[DFT-r2SCAN] low-density amorphous InGaZnO4 (5.53 g/cm³), H atom (neighbours Ga at 1.66 Å (which has 3 O), Zn at 1.75 Å (3 O); nearest O at 2.65 and 2.68 Å) at an O vacancy holding one H (charge 0; as H on metal; the missing O was bonded to 1 In, 1 Ga and 2 Zn; nearest metals Ga at 1.9 Å, Zn at 2.0 Å, In at 2.2 Å, Zn at 2.7 Å and Ga at 3.5 Å) (remark: a learned potential made the glass; it may ionize in a larger cell; this form is never the stable one in HSE06): s-channel spin population in the atom's projector augmented-wave sphere = 0.008 electrons
[DFT-r2SCAN] amorphous Ga-Zn-O with Ga:Zn = 5:1, O atom (neighbours Ga at 1.85 Å (which has 5 O), Ga at 1.86 Å (5 O), Zn at 1.99 Å (4 O); 2.82 Å from the defect) at an O vacancy (charge +1; the missing O was bonded to 2 Ga and 2 Zn; nearest metals Ga at 1.8 Å, Zn at 2.0 Å, Zn at 2.2 Å, Ga at 2.3 Å and Ga at 3.2 Å) (remark: a learned potential made the glass; this form is never the stable one in HSE06): s-channel spin population in the atom's projector augmented-wave sphere = 0.010 electrons, l = 1 projected spin population in the atom's PAW augmentation sphere = 0.071 electrons
[LAK on r2SCAN geometries] amorphous In-Zn-O with In:Zn = 2:1, O atom (neighbours Zn at 1.98 Å (which has 5 O), Zn at 2.02 Å (4 O), In at 2.14 Å (5 O); 2.31 Å from the defect) at interstitial H (charge 0; as H on metal; nearest metals Zn at 1.7 Å, Zn at 2.4 Å, In at 2.8 Å, In at 3.1 Å and Zn at 3.2 Å) (remark: a learned potential made the glass; the structure isn't a minimum in HSE06; this form is never the stable one in HSE06): s-channel spin population in the atom's projector augmented-wave sphere = 0.007 electrons, l = 1 projected spin population in the atom's PAW augmentation sphere = 0.153 electrons
[LAK on r2SCAN geometries] amorphous In-Ga-Zn-O (In:Ga:Zn = 2:1:2), In atom (neighbours O at 2.04, 2.04, 2.13, 2.15 and 2.59 Å; nearest metal In at 3.12 Å; 3.61 Å from the defect) at an O vacancy holding one H (charge 0; as H on metal; the missing O was bonded to 2 In and 1 Zn; nearest metals Zn at 1.8 Å, In at 2.1 Å, In at 2.4 Å, Zn at 2.9 Å and Ga at 3.6 Å) (remark: a learned potential made the glass; this form is never the stable one in HSE06): s-channel spin population in the atom's projector augmented-wave sphere = -0.001 electrons, l = 1 projected spin population in the atom's PAW augmentation sphere = 0.000 electrons, spin-up minus spin-down d occupation in the atom's PAW sphere = 0.000 electrons
[DFT-r2SCAN] amorphous In-Ga-Zn-O (In:Ga:Zn = 5:1:6), O atom (neighbours Zn at 1.99 Å (which has 4 O), In at 2.22 Å (6 O), In at 2.22 Å (3 O), In at 2.27 Å (5 O); 3.18 Å from the defect) at an O vacancy (charge +1; the missing O was bonded to 1 In and 3 Zn; nearest metals In at 2.0 Å, Zn at 2.4 Å, Zn at 2.5 Å, Zn at 2.7 Å and Zn at 3.7 Å) (remark: a learned potential made the glass; this form is never the stable one in HSE06): s-channel spin population in the atom's projector augmented-wave sphere = 0.004 electrons, l = 1 projected spin population in the atom's PAW augmentation sphere = 0.054 electrons
[HSE06 on r2SCAN geometries] amorphous Ga2O3 (a-Ga2O3), H atom (neighbours Ga at 1.54 Å (which has 3 O), Ga at 1.93 Å (4 O); nearest O at 2.38 and 2.50 Å) at an O vacancy holding one H (charge 0; as H on metal; the missing O was bonded to 3 Ga; nearest metals Ga at 1.4 Å, Ga at 1.8 Å, Ga at 2.6 Å, Ga at 3.4 Å and Ga at 3.5 Å) (remark: a learned potential made the glass; this form is never the stable one in HSE06): s-channel spin population in the atom's projector augmented-wave sphere = 0.001 electrons
[DFT-r2SCAN] amorphous In-Ga-Zn oxide (In:Ga:Zn = 3:2:1), In atom (neighbours O at 2.10, 2.11, 2.16, 2.17 and 2.21 Å; nearest metal Zn at 3.37 Å; 5.11 Å from the defect) at an O vacancy (charge +1; the missing O was bonded to 3 In; nearest metals In at 2.1 Å, In at 2.2 Å, In at 2.3 Å, Ga at 3.0 Å and Ga at 3.4 Å) (remark: a learned potential made the glass; it may ionize in a larger cell; this form is never the stable one in HSE06): s-channel spin population in the atom's projector augmented-wave sphere = 0.004 electrons, l = 1 projected spin population in the atom's PAW augmentation sphere = 0.001 electrons, spin-up minus spin-down d occupation in the atom's PAW sphere = 0.000 electrons
[HSE06 on r2SCAN geometries] amorphous Ga-Zn-O with Ga:Zn = 1:5, Zn atom (neighbours O at 1.88, 1.98 and 2.04 Å; H at 1.60 Å; nearest metal Zn at 2.79 Å; 1.6 Å from the defect) at an O vacancy holding one H (charge 0; as H on metal; the missing O was bonded to 4 Zn; nearest metals Zn at 1.7 Å, Zn at 2.1 Å, Zn at 2.2 Å, Zn at 2.7 Å and Ga at 3.2 Å) (remark: a learned potential made the glass; it may ionize in a larger cell; this form is never the stable one in HSE06): s-channel spin population in the atom's projector augmented-wave sphere = 0.017 electrons, l = 1 projected spin population in the atom's PAW augmentation sphere = 0.016 electrons, spin-up minus spin-down d occupation in the atom's PAW sphere = 0.001 electrons